DFT results

rhombohedral NiGe(BO3)2 in R-3, No. 148 by r²SCAN+U shifted to the HSE06 gap → real part of the refractive index at 589 nm with the electric field perpendicular to c 1.87, refractive index along the c axis at 589 nm 1.79
rhombohedral Pt3CuB in R-3m, No. 166 by r2SCAN → atomic volume 13.8 Å3/atom
monoclinic Cs3YBi2S6 in C2/m, No. 12 by r²SCAN+rVV10 → hole effective mass at 5° from the a axis 0.79 m0, b-axis hole mass mh,b 0.96 m0, hole eff. mass (5° from ab-plane normal) 6.0 m0
Fe19GaN5 in P4/m by r2SCAN → (ρλ)_max (worst transport axis) 26.0 ×10⁻¹⁶ Ω m², spin polarisation of the current 26 %
hexagonal BaNi3Cu2 in P6/mmm, No. 191 by r2SCAN → total magnetic moment per atom 0.11 μ_B/atom
triclinic NbSe2ICl in P-1, No. 2 by HSE06 → calculated band gap 1.79 eV
monoclinic NiAsSe in P21/c, No. 14 by r2SCAN → electric field gradient Vzz at Ni 2.26 ×10²¹ V/m², quadrupole asymmetry parameter for nickel 0.15, abs(CQ) for Ni 8.84 MHz, position of the highest-frequency peak in the nickel NQR spectrum 4.44 MHz, electric field gradient Vzz at As 19.6 ×10²¹ V/m², quadrupole asymmetry parameter for arsenic 0.25
tetragonal Y4SnBi2 in I-42d, No. 122 by r²SCAN+rVV10 → per-atom electron population of the occupied Bi(6s) states 1.6, EF-referenced center of mass of the occupied Bi 6s partial DOS -11.39 eV, per-atom electron population of the occupied Bi(6p) states 3.8, EF-referenced center of mass of the occupied Bi 6p partial DOS -2.95 eV
tetragonal ScNiIrGa in I-4m2, No. 119 by r2SCAN → free-carrier plasma frequency 4.98 eV, rms band velocity at the Fermi level 6.73 ×10⁵ m/s, λ × ρ0 13.9 ×10⁻¹⁶ Ω m², minimum plasma energy ħω_p 2.61 eV, largest principal plasma frequency 7.79 eV, ρλ along the most favorable axis 5.87 ×10⁻¹⁶ Ω m²
monoclinic CrTa2S6 in C2/m, No. 12 by r²SCAN+rVV10 → shear modulus of elasticity 24.5 GPa, Young's modulus of elasticity 61.5 GPa, Poisson's coefficient ν 0.25, crystal density 5.64 g/cm^3, bulk modulus (K) 33.0 GPa, Ranganathan–Ostoja-Starzewski anisotropy index 8.1
tetragonal SrZnBi2 in I4/mmm, No. 139 by r²SCAN+rVV10 → per-atom electron population of the occupied Zn(3d) states 10, EF-referenced center of mass of the occupied Zn 3d partial DOS -7.78 eV, per-atom electron population of the occupied Bi(6s) states 1.8, EF-referenced center of mass of the occupied Bi 6s partial DOS -10.97 eV, per-atom electron population of the occupied Bi(6p) states 4.1, EF-referenced center of mass of the occupied Bi 6p partial DOS -2.44 eV
Y3InS6 in Pnnm by r2SCAN → bulk modulus B 85 GPa